Simulation summary

Calculations on H<sub>i</sub> in AuAl in #62 with r²SCAN (remark: in a cell of 16 atoms) yield a binding energy of one added H atom of -1.12 eV and a volume that one added H atom takes up of 6.3 Å³.
Calculations on H<sub>i</sub> in Ti<sub>2</sub>Ga<sub>5</sub>Ge in #134 with r²SCAN yield a binding energy of one added H atom of -0.93 eV.
Calculations on interstitial H in Pd2Sn3 in P63/mmc with r²SCAN yield a binding energy of one added H atom of -0.71 eV, a volume that one added H atom takes up of 8.9 Å³ and a change of the cell's net moment with one H atom added of 0.00 μB.
Calculations on the hydrogen interstitial in TmNi₂P₂ in I4/mmm with r²SCAN (remark: 4f moments left out) yield a binding energy of one added H atom of -1.27 eV, a volume that one added H atom takes up of 4.0 Å³ and a change of the cell's net moment with one H atom added of 0.00 μB.
With r²SCAN, we obtain for H<sub>i</sub> in Ca<sub>5</sub>Pd<sub>2</sub>Ge in #140 a binding energy of one added H atom of 1.02 eV, a volume that one added H atom takes up of -4.2 Å³ and a change of the cell's net moment with one H atom added of -1.85 μB.
With BEEF-vdW, we obtain for H<sub>i</sub> in Pt<sub>4</sub>ZnSn<sub>7</sub> in #215 (remark: in a cell of 12 atoms) a binding energy of one added H atom of -0.69 eV and a volume that one added H atom takes up of 9.1 Å³.
Calculations on H<sub>i</sub> in half-Heusler ScNiSb with r2SCAN+rVV10 yield a binding energy of one added H atom of -1.14 eV, a volume that one added H atom takes up of 3.7 Å³ and a change of the cell's net moment with one H atom added of 0.00 μB.
With r²SCAN, we obtain for H<sub>i</sub> in Mg<sub>6</sub>ZnIn<sub>5</sub> in #10 a binding energy of one added H atom of -0.36 eV, a volume that one added H atom takes up of 5.3 Å³ and a change of the cell's net moment with one H atom added of 0.00 μB.
Calculations on H<sub>i</sub> in LuReC<sub>2</sub> in #194 with r²SCAN yield a binding energy of one added H atom of -1.22 eV, a volume that one added H atom takes up of 3.8 Å³ and a change of the cell's net moment with one H atom added of 0.00 μB.
With SCAN, we obtain for H<sub>i</sub> in scandium aluminate perovskite in #62 (remark: in a cell of 20 atoms) a binding energy of one added H atom of -3.57 eV and a volume that one added H atom takes up of 3.3 Å³.
With r²SCAN, we obtain for H<sub>i</sub> in YCo<sub>2</sub>Al in #51 a binding energy of one added H atom of 0.26 eV, a volume that one added H atom takes up of 1.6 Å³, a change of the cell's net moment with one H atom added of -1.47 μB and a net moment lost on adding one H atom of 1.47 μB.
Calculations on H<sub>i</sub> in TiW<sub>2</sub>B<sub>4</sub> in #51 with r²SCAN yield a binding energy of one added H atom of -1.60 eV, a volume that one added H atom takes up of 1.9 Å³ and a change of the cell's net moment with one H atom added of 0.00 μB.
Calculations on interstitial H in Hf7N8 in P-1 with r²SCAN yield a binding energy of one added H atom of -0.78 eV, a volume that one added H atom takes up of 1.5 Å³ and a change of the cell's net moment with one H atom added of 0.00 μB.
With r²SCAN, we obtain for H<sub>i</sub> in MgHf<sub>2</sub>TiN<sub>4</sub> in #164 a binding energy of one added H atom of -1.72 eV, a volume that one added H atom takes up of 3.1 Å³ and a change of the cell's net moment with one H atom added of 0.00 μB.
With r2SCAN+rVV10, we obtain for interstitial H in Nb3Sb4Te3 in Im-3m a binding energy of one added H atom of -0.21 eV, a volume that one added H atom takes up of 3.9 Å³ and a change of the cell's net moment with one H atom added of 0.00 μB.
With r²SCAN, we obtain for interstitial H in ErNi2B2 in C2/c (remark: 4f moments left out) a binding energy of one added H atom of -0.26 eV, a volume that one added H atom takes up of 2.0 Å³ and a change of the cell's net moment with one H atom added of 0.00 μB.
With r²SCAN, we obtain for H<sub>i</sub> in ZrCu<sub>2</sub>Ge<sub>2</sub> in #139 a binding energy of one added H atom of -1.04 eV, a volume that one added H atom takes up of 5.1 Å³ and a change of the cell's net moment with one H atom added of 0.00 μB.
Calculations on H<sub>i</sub> in Mn<sub>3</sub>Al<sub>2</sub>Si<sub>3</sub>O<sub>12</sub> garnet with r2SCAN+U yield a binding energy of one added H atom of -2.59 eV, a volume that one added H atom takes up of 3.0 Å³ and a change of the cell's net moment with one H atom added of 1 μB.
Calculations on H<sub>i</sub> in Nb<sub>18</sub>Sb<sub>11</sub>Te<sub>31</sub> in #156 with r2SCAN+rVV10 yield a binding energy of one added H atom of -1.10 eV, a volume that one added H atom takes up of 3.9 Å³ and a change of the cell's net moment with one H atom added of 0.00 μB.
Calculations on interstitial H in Nb3B4 in Immm with r²SCAN (remark: in a cell of 28 atoms) yield a binding energy of one added H atom of -0.79 eV and a volume that one added H atom takes up of 2.2 Å³.
With r2SCAN+rVV10, we obtain for H<sub>i</sub> in TbYSb<sub>2</sub> in #166 (remark: in a cell of 12 atoms) a binding energy of one added H atom of -0.96 eV and a volume that one added H atom takes up of 1.3 Å³.
Calculations on interstitial H in PtSnGe in R-3m with r²SCAN yield a binding energy of one added H atom of -0.30 eV, a volume that one added H atom takes up of 6.5 Å³ and a change of the cell's net moment with one H atom added of 0.00 μB.
With r²SCAN, we obtain for H<sub>i</sub> in Mn<sub>6</sub>Fe<sub>4</sub>Ge<sub>5</sub>Si in #1 a binding energy of one added H atom of -0.09 eV, a volume that one added H atom takes up of 0.2 Å³, a change of the cell's net moment with one H atom added of -0.68 μB and a net moment lost on adding one H atom of 0.68 μB.
With r2SCAN+rVV10, we obtain for H<sub>i</sub> in MgAl<sub>2</sub>Sb<sub>2</sub>Te in #44 a binding energy of one added H atom of -1.34 eV, a volume that one added H atom takes up of 0.6 Å³ and a change of the cell's net moment with one H atom added of 0.72 μB.